Calculated properties

With SCAN, we obtain for In4Ni (space group Pm-3m) (remark: doubtful: it includes the strain energy of another functional's geometry) a formation energy of 0.0 eV per atom.
With WC, we obtain for Ca3Hf2O7 (space group I4/mmm) a mean electron effective mass of 0.50 electron masses.